Calculated properties

Task: estimate the r2SCAN result for HfNb2Mo [Immm].
Answer: unscreened plasma frequency 5.88 eV, root-mean-square Fermi velocity 4.85 ×10⁵ m/s, ρ0λ product 7.36 ×10⁻¹⁶ Ω m², minimum plasma frequency 5.16 eV, largest principal plasma frequency 6.83 eV and product of resistivity and electron mean free path along the most favourable axis 5.25 ×10⁻¹⁶ Ω m²

Task: estimate the r2SCAN result for BaCaPtSi3 [Fmmm].
Answer: unscreened plasma frequency 2.93 eV, root-mean-square Fermi velocity 4.43 ×10⁵ m/s, ρ0λ product 27.0 ×10⁻¹⁶ Ω m², minimum plasma frequency 1.65 eV, largest principal plasma frequency 3.41 eV and product of resistivity and electron mean free path along the most favourable axis 20.4 ×10⁻¹⁶ Ω m²